Crystal, Space group, Case, Functional, Remark, Result, lab value
ferroelectric LiTaO3, R3c, Ru on Ta's site, G0W0@r2SCAN + r2SCAN relaxation energies, less sure for a partly filled d or f shell; the host's gap is unsure; not converged with the cell's size; not checked against measurements, transition level above valence band (-2/-3) 4.58 eV, -
wurtzite ZnO, P63mc, Ag on Zn's site, r2SCAN with HSE06 band edges + a polaron self-interaction correction, less sure for a partly filled d or f shell; the host's gap may be too narrow; this method missed its lab check, transition level above valence band (0/-1) 1.43 eV; transition level below conduction band (0/-1) 1.11 eV, "ZnO (P63mc): defect level above the valence band 200 meV, or 0.2 eV (for Ag, acceptor, approximate), defect level below the conduction band 0.23 eV (for Ag, acceptor)"
cubic diamond (carbon), -, "substitutional technetium atom (TcC), lowest-energy configuration for each charge state", DD-r2SCAN, -, transition level above valence band (+1/0) 1.41 eV; pressure coefficient of the transition level's height above the valence band (+1/0) -1 meV/GPa; pressure coefficient of the transition level's depth below the conduction band (+1/0) 6 meV/GPa, -
monoclinic hafnium oxide, -, "substitutional palladium on the hafnium site (PdHf), N↑ − N↓ equivalent to 1 μB at q = -3 and 0 μB at q = -4", HISS, it has rearranged away from the named sites; this method missed its lab check, transition level above valence band (-3/-4) 5.79 eV; transition level below conduction band (-3/-4) 0.79 eV, -
Bi on S's site in free-standing monolayer 2H-MoS2, -, -, dielectric-dependent range-separated hybrid r2SCAN, such values missed their lab check, transition level above valence band (+1/0) 0.48 eV; transition level below conduction band (+1/0) 2.27 eV; transition level relative to the vacuum level (+1/0) -6.18 eV; transition level above valence band (0/-1) 1.41 eV; transition level below conduction band (0/-1) 1.34 eV; transition level relative to the vacuum level (0/-1) -5.25 eV, -
cubic CaF2 (calcium fluoride), No. 225, substitutional arsenic on the calcium site (AsCa), r2SCAN with HSE06 band edges, an unsure finite-size correction; the host's gap may be too narrow, transition level above valence band (+3/+1) 2.06 eV; transition level below conduction band (+3/+1) 7.38 eV; transition level above valence band (-3/-4) 7.95 eV; transition level below conduction band (-3/-4) 1.50 eV, -
monoclinic ordered Sc0.125Al0.875N, No. 8, "substitutional zinc on the scandium site (ZnSc), chemically ordered alloy", DD-RSH-CAM, this method missed its lab check, transition level above valence band (0/-1) 1.66 eV; transition level below conduction band (0/-1) 4.35 eV, -
an adatom of K on free-standing monolayer 1T-PtS2, -, -, DFT-HSE06, such values missed their lab check, transition level above valence band (+1/0) 2.02 eV; transition level below conduction band (+1/0) 0.67 eV; transition level relative to the vacuum level (+1/0) -5.00 eV; transition level above valence band (0/-1) 2.74 eV; transition level below conduction band (0/-1) -0.05 eV; transition level relative to the vacuum level (0/-1) -4.28 eV, -
orthorhombic antimony selenide, No. 62, "substitutional carbon on the antimony site (CSb), Wyckoff 4c, CN = 5 (Se), d_avg = 2.84 Å", G0W0@r2SCAN + r2SCAN+rVV10 relaxation energies, not converged with the cell's size; not checked against measurements, transition level above valence band (+1/0) 1.05 eV, -
CdI2-type hafnium disulfide, -, substitutional phosphorus on the sulfur site (PS), G0W0@r2SCAN + r2SCAN+rVV10 relaxation energies, not converged with the cell's size; not checked against measurements, transition level above valence band (0/-1) 0.63 eV, -
YAl3N4, Cm, "W on Al's site, an ordered alloy, on the 2a site with 4 N neighbours at a mean 1.96 Å", G0W0@r2SCAN + r2SCAN relaxation energies, "not converged with the cell's size; spin-orbit coupling matters here, and is left out; less sure for a partly filled d or f shell; a charge may not be stable; the host's gap may be too narrow; not checked against measurements", transition level above valence band (+1/0) 2.92 eV, -
(O2)_S defect in isolated 1L 1T-ZrS2, -, -, DFT-HSE06, the defect holds the carrier little better than the perfect sheet does; the same atoms are lower as another defect; such values missed their lab check, transition level above valence band (+2/0) 0.11 eV; transition level below conduction band (+2/0) 1.94 eV; transition level relative to the vacuum level (+2/0) -7.00 eV, -
α-Ga2O3, R-3c, As on O's site, DD-RSH-CAM, an unsure finite-size correction; the carriers may be the host's own; a charge may not be stable; the host's gap may be too wide; this method missed its lab check, transition level above valence band (+7/+5) 1.02 eV; transition level below conduction band (+7/+5) 4.88 eV, -
zinc-blende ZnS, -, "substitutional phosphorus on the sulfur site (PS), lowest-energy configuration for each charge state", DFT-r2SCAN, one charge would lose its carrier to a band; not checked against measurements, transition level above valence band (+1/0) -0.17 eV; pressure coefficient of the transition level's height above the valence band (+1/0) -97 meV/GPa; pressure coefficient of the transition level's depth below the conduction band (+1/0) 156 meV/GPa, -
interstitial Al inside the layer in free-standing monolayer 2H-WSe2, -, -, r2SCAN+rVV10+SOC, the same atoms are lower as another defect; its spin or shape changed in this method; such values missed their lab check, transition level above valence band (+1/0) -0.02 eV; transition level below conduction band (+1/0) 1.43 eV; transition level relative to the vacuum level (+1/0) -5.11 eV, -
alpha-alumina, -, substitutional molybdenum on the aluminum site (MoAl), DD-RSH-CAM, less sure for a partly filled d or f shell; a charge may not be stable; an unsure finite-size correction; the host's gap may be too wide, transition level above valence band (-3/-5) 9.77 eV; transition level below conduction band (-3/-5) 0.21 eV, -
zinc-blende gallium arsenide, No. 216, "substitutional tin on the arsenic site (SnAs), lowest-energy configuration for each charge state", DD-r2SCAN, -, transition level above valence band (0/-1) 0.23 eV; pressure coefficient of the transition level's height above the valence band (0/-1) 0 meV/GPa; pressure coefficient of the transition level's depth below the conduction band (0/-1) 114 meV/GPa, "GaAs (zincblende, F-43m): defect level above the valence band 167 meV (for Sn, acceptor)"
monoclinic As2Se3 (arsenic triselenide), No. 12, interstitial titanium atom (Ti_{i}), G0W0@r2SCAN + r2SCAN+rVV10 relaxation energies, a lower state may be missing; the guest may have taken a host atom's site; less sure for a partly filled d or f shell; a charge may not be stable; not converged with the cell's size; not checked against measurements, transition level above valence band (+4/+3) 0.41 eV; transition level above valence band (+3/+2) 0.29 eV, -
alpha-quartz SiO2, P3221, "As on Si's site next to a vacancy of O, net spin 0 μB at charge +1 and 1 μB at charge 0, in a metastable form at charge 0", DD-r2SCAN, -, transition level above valence band (+1/0) 6.79 eV; transition level below conduction band (+1/0) 3.79 eV, -
β-silicon nitride, -, interstitial aluminum atom (Al_{i}), r2SCAN with HSE06 band edges, a lower state may be missing; a charge may not be stable; an unsure finite-size correction; the carriers may be the host's own; the host's gap may be too narrow, transition level above valence band (-3/-4) 5.48 eV; transition level below conduction band (-3/-4) 0.29 eV; transition level above valence band (-4/-5) 5.55 eV; transition level below conduction band (-4/-5) 0.21 eV, -
rutile titanium dioxide, -, interstitial silicon atom (Si_{i}), DD-RSH-CAM, a lower state may be missing; this method missed its lab check, transition level above valence band (+4/+3) 3.83 eV; transition level below conduction band (+4/+3) 0.25 eV, -
rhombohedral ordered PbZr0.5Ti0.5O3, No. 160, interstitial phosphorus atom (P_{i}), DD-RSH-CAM, a lower state may be missing; the guest may have taken a host atom's site; this method missed its lab check, transition level above valence band (+3/-3) 3.26 eV; transition level below conduction band (+3/-3) 1.12 eV, -
wurtzite beryllium oxide, -, "substitutional lithium on the beryllium site (LiBe), lowest-energy configuration for each charge state", DD-r2SCAN, not checked against measurements, transition level above valence band (0/-1) 2.01 eV; pressure coefficient of the transition level's height above the valence band (0/-1) -5 meV/GPa; pressure coefficient of the transition level's depth below the conduction band (0/-1) 55 meV/GPa, -
cubic gallium antimonide, -, substitutional germanium on the gallium site (GeGa), DD-RSH-CAM, "an unsure finite-size correction; spin-orbit coupling matters here, and is left out; this method missed its lab check", transition level above valence band (+1/0) 0.92 eV; transition level below conduction band (+1/0) 0.10 eV, -